CH3CH2CH2C* ⟶ CH3CH2CHC* + H* at the Al-terminated (110) facet of γ-phase TiAl was studied in RPBE//rev-vdW-DF2, where its forward barrier Ea,fwd, referenced to the adsorbed reactant equals 1.10 eV.